Formula; Space group; Case; Functional; Remark; Result
α-quartz SiO2; -; -0.75% equibiaxial strain in (11-20); PET-MAD-S 1.6 (machine-learned potential); -; "energy relative to the unstrained cell 0.462 meV/atom; mean in-plane stress, positive in tension -0.769 GPa"
monoclinic SnGe7Se8; Cm; +0.8% equibiaxial strain in (001); GLLB-SC; doubtful; electron effective mass 0.27 m_e